DFT results

ZnO (space group #186), inversion boundary (IDB* model) with (10-10) boundary plane, under 3% tensile strain along the plane's normal, counting the work against that constant stress; LDA on r2SCAN geometries (remark: not checked against measurements); planar fault energy: 150 mJ/m²
Ir (space group Fm-3m), coherent twin boundary on (111); DFT-r2SCAN (remark: not checked against measurements); planar fault energy: 203 mJ/m²; unrelaxed fault energy: 208 mJ/m²
SiC (space group #186), (3,1) single Shockley-type stacking fault on (0001), 4H polytype, Zhdanov numbers counted towards the Si face; r2SCAN with an RPA correction; planar fault energy: 12.4 mJ/m²
CdTe (space group #216), twinned slab bounded by two (111) twin boundaries three interplanar spacings apart, both faces together; LDA on r2SCAN geometries (remark: not checked against measurements); planar fault energy: 14.2 mJ/m²
Ru (space group Fm-3m), intrinsic stacking fault on (111), under 2% compressive biaxial strain in the plane; LDA on r2SCAN geometries (remark: not checked against measurements); planar fault energy: -443 mJ/m²
InP (space group #186), inversion boundary (IDB* model) with (10-10) boundary plane; PBEsol on r2SCAN geometries (remark: not checked against measurements); planar fault energy: 169 mJ/m²
ZnTe (space group #216), (110) antiphase boundary, after sliding sideways from the ideal structure, with 10×10²⁰ free holes per cm³; PBEsol on r2SCAN geometries (remark: not checked against measurements); planar fault energy: 899 mJ/m²
AlP (space group #216), (110) antiphase boundary, after sliding sideways from the ideal structure; PBEsol on r2SCAN geometries (remark: not checked against measurements); planar fault energy: 1021 mJ/m²
AlSb (space group #216), extrinsic stacking fault (ESF) on (111); LDA on r2SCAN geometries (remark: not checked against measurements); planar fault energy: 20.1 mJ/m²
InAs (space group F-43m), coherent twin boundary on (111), a rotation twin, under 3% tensile strain along the plane's normal, counting the work against that constant stress; LDA on r2SCAN geometries (remark: not checked against measurements); planar fault energy: 14.9 mJ/m²
ZnSe (space group #216), CTB on (111), a rotation twin, under 2% compressive biaxial strain in the plane; PBEsol on r2SCAN geometries (remark: not checked against measurements); planar fault energy: 6.2 mJ/m²
BN (space group #216), (110) antiphase boundary, after sliding sideways from the ideal structure, under 2% tensile biaxial strain in the plane; HSE06 on r2SCAN geometries (remark: not checked against measurements); planar fault energy: 5769 mJ/m²